Computed values

With PBEsol ΔSCF on r²SCAN+rVV10 geometries, we obtain for an O atom (bonded to H, and to 3 Al of the surface) of intact adsorbed OH on adsorbate-free Al(111) (0.91 nm⁻² coverage) (remark: not checked against measurements) a core-level O 1s binding-energy shift (relative to O bonded to 2 H in gaseous H2O, after adding the adsorbate-free surface's work function) of -2.66 eV.
With PBEsol ΔSCF on r²SCAN+rVV10 geometries, we obtain for an S atom (in a molecule with no bond to the surface; bonded to 2 C) of intact adsorbed thiophene on amorphous Al2O3 with 7.2 OH groups/nm² (0.90 nm⁻² coverage) (remark: its lab check passed, but had no case like this; one small patch, and a learned potential made the glass; the surface is metastable, as it has a lower form; a bond of the surface opens) a core-level S 2p3/2 binding energy (from the vacuum level of the adsorbate-free surface, calibrated to one measured line) of 169.12 eV.